Simulation summary

Y2WN4 (Pnma), temperature: 300
functional: HSE
lattice thermal conductivity along the most conductive direction at 300 K from the Boltzmann transport equation with HSE06: 9.56 W/mK
isotopically pure mean κL at 300 K (HSE06, BTE): 7.82 W/mK
Γ_4ph/Γ_total of heat-carrying modes (300 K, BTE, HSE06): 3.3 %
phonon mean-free-path at a normalised accumulated thermal conductivity of 0.5 at 300 K (Peierls–Boltzmann equation, HSE06): 72.3 nm
lattice contribution to the a-axis thermal conductivity at 300 K (HSE06 + BTE): 5.13 W/mK
κ_lat along the b axis at 300 K from the phonon Boltzmann equation in HSE06: 8.61 W/mK

TiGe2O6 (Cmmm), temperature: 300, grain: 20
functional: HSE
lattice thermal conductivity along the most conductive direction at 300 K from the Boltzmann transport equation with HSE06: 30.92 W/mK
isotopically pure mean κL at 300 K (HSE06, BTE): 21.25 W/mK
Γ_4ph/Γ_total of heat-carrying modes (300 K, BTE, HSE06): 5.1 %
phonon mean-free-path at a normalised accumulated thermal conductivity of 0.5 at 300 K (Peierls–Boltzmann equation, HSE06): 40.0 nm
lattice contribution to the a-axis thermal conductivity at 300 K (HSE06 + BTE): 16.55 W/mK
κ_lat along the b axis at 300 K from the phonon Boltzmann equation in HSE06: 14.89 W/mK

orthorhombic ordered Ge0.125Si0.875O2 (Cmmm), temperature: 300
functional: HSE
lattice thermal conductivity along the most conductive direction at 300 K from the Boltzmann transport equation with HSE06: 79.64 W/mK
isotopically pure mean κL at 300 K (HSE06, BTE): 51.53 W/mK
Γ_4ph/Γ_total of heat-carrying modes (300 K, BTE, HSE06): 2.0 %
phonon mean-free-path at a normalised accumulated thermal conductivity of 0.5 at 300 K (Peierls–Boltzmann equation, HSE06): 92.7 nm
lattice contribution to the a-axis thermal conductivity at 300 K (HSE06 + BTE): 34.59 W/mK
κ_lat along the b axis at 300 K from the phonon Boltzmann equation in HSE06: 36.66 W/mK

LaGaTeO6 (P312), temperature: 300
functional: HSE
lattice thermal conductivity along the most conductive direction at 300 K from the Boltzmann transport equation with HSE06: 7.70 W/mK
isotopically pure mean κL at 300 K (HSE06, BTE): 7.36 W/mK
Γ_4ph/Γ_total of heat-carrying modes (300 K, BTE, HSE06): 4.1 %
phonon mean-free-path at a normalised accumulated thermal conductivity of 0.5 at 300 K (Peierls–Boltzmann equation, HSE06): 33.1 nm
lattice contribution to the a-axis thermal conductivity at 300 K (HSE06 + BTE): 7.70 W/mK
κ_lat along the b axis at 300 K from the phonon Boltzmann equation in HSE06: 7.70 W/mK

Li2CuSb (F-43m), temperature: 300
functional: HSE
lattice thermal conductivity along the most conductive direction at 300 K from the Boltzmann transport equation with HSE06: 3.52 W/mK
isotopically pure mean κL at 300 K (HSE06, BTE): 3.56 W/mK
HSE06 four-phonon scattering fraction for heat-carrying modes at 300 K: 27 %
phonon mean-free-path at a normalised accumulated thermal conductivity of 0.5 at 300 K (Peierls–Boltzmann equation, HSE06): 10.2 nm
lattice contribution to the a-axis thermal conductivity at 300 K (HSE06 + BTE): 3.52 W/mK
κ_lat along the b axis at 300 K from the phonon Boltzmann equation in HSE06: 3.52 W/mK

cubic BaSnO3 (Pm-3m), temperature: 300
functional: HSE
lattice thermal conductivity along the most conductive direction at 300 K from the Boltzmann transport equation with HSE06: 8.01 W/mK
isotopically pure mean κL at 300 K (HSE06, BTE): 8.09 W/mK
Γ_4ph/Γ_total of heat-carrying modes (300 K, BTE, HSE06): 13.6 %
phonon mean-free-path at a normalised accumulated thermal conductivity of 0.5 at 300 K (Peierls–Boltzmann equation, HSE06): 11.5 nm
lattice contribution to the a-axis thermal conductivity at 300 K (HSE06 + BTE): 8.01 W/mK
κ_lat along the b axis at 300 K from the phonon Boltzmann equation in HSE06: 8.01 W/mK
observed: thermal conductivity 9.7 W/(m K) (ceramic, 298 K, 95% dense, laser flash)

tetragonal Na2BaGa2O2N2 (P42/m), temperature: 300
functional: HSE
lattice thermal conductivity along the most conductive direction at 300 K from the Boltzmann transport equation with HSE06: 9.95 W/mK
isotopically pure mean κL at 300 K (HSE06, BTE): 5.77 W/mK
Γ_4ph/Γ_total of heat-carrying modes (300 K, BTE, HSE06): 7.0 %
phonon mean-free-path at a normalised accumulated thermal conductivity of 0.5 at 300 K (Peierls–Boltzmann equation, HSE06): 26.9 nm
lattice contribution to the a-axis thermal conductivity at 300 K (HSE06 + BTE): 3.62 W/mK
κ_lat along the b axis at 300 K from the phonon Boltzmann equation in HSE06: 3.62 W/mK

monoclinic GaAlO3 (C2/m), temperature: 300
functional: HSE
lattice thermal conductivity along the most conductive direction at 300 K from the Boltzmann transport equation with HSE06: 34.73 W/mK
isotopically pure mean κL at 300 K (HSE06, BTE): 26.03 W/mK
Γ_4ph/Γ_total of heat-carrying modes (300 K, BTE, HSE06): 3.4 %
phonon mean-free-path at a normalised accumulated thermal conductivity of 0.5 at 300 K (Peierls–Boltzmann equation, HSE06): 71.7 nm
lattice contribution to the a-axis thermal conductivity at 300 K (HSE06 + BTE): 19.40 W/mK
κ_lat along the b axis at 300 K from the phonon Boltzmann equation in HSE06: 34.73 W/mK

frankdicksonite (BaF2), temperature: 300
functional: HSE
lattice thermal conductivity along the most conductive direction at 300 K from the Boltzmann transport equation with HSE06: 5.27 W/mK
isotopically pure mean κL at 300 K (HSE06, BTE): 5.28 W/mK
Γ_4ph/Γ_total of heat-carrying modes (300 K, BTE, HSE06): 9.2 %
phonon mean-free-path at a normalised accumulated thermal conductivity of 0.5 at 300 K (Peierls–Boltzmann equation, HSE06): 32.3 nm
lattice contribution to the a-axis thermal conductivity at 300 K (HSE06 + BTE): 5.27 W/mK
κ_lat along the b axis at 300 K from the phonon Boltzmann equation in HSE06: 5.27 W/mK
observed: thermal conductivity 0.109 W/(cm K) (single crystal, 305 K)

Co4Nb2O9 (P-3c1), temperature: 300
functional: HSE
remark: without scattering by spins
lattice thermal conductivity along the most conductive direction at 300 K from the Boltzmann transport equation with HSE06: 4.09 W/mK
isotopically pure mean κL at 300 K (HSE06, BTE): 4.04 W/mK
lattice contribution to the a-axis thermal conductivity at 300 K (HSE06 + BTE): 4.00 W/mK
κ_lat along the b axis at 300 K from the phonon Boltzmann equation in HSE06: 4.00 W/mK
lattice thermal conductivity along the c axis at 300 K (BTE, HSE06): 4.09 W/mK

B4 MgS, temperature: 300
functional: HSE
lattice thermal conductivity along the most conductive direction at 300 K from the Boltzmann transport equation with HSE06: 40.59 W/mK
isotopically pure mean κL at 300 K (HSE06, BTE): 41.60 W/mK
Γ_4ph/Γ_total of heat-carrying modes (300 K, BTE, HSE06): 13.9 %
phonon mean-free-path at a normalised accumulated thermal conductivity of 0.5 at 300 K (Peierls–Boltzmann equation, HSE06): 68.4 nm
lattice contribution to the a-axis thermal conductivity at 300 K (HSE06 + BTE): 38.68 W/mK
κ_lat along the b axis at 300 K from the phonon Boltzmann equation in HSE06: 38.68 W/mK

tetragonal ordered Ga0.75Al0.25N (I-42m)
functional: HSE
lattice thermal conductivity along the most conductive direction at 300 K from the Boltzmann transport equation with HSE06: 123.08 W/mK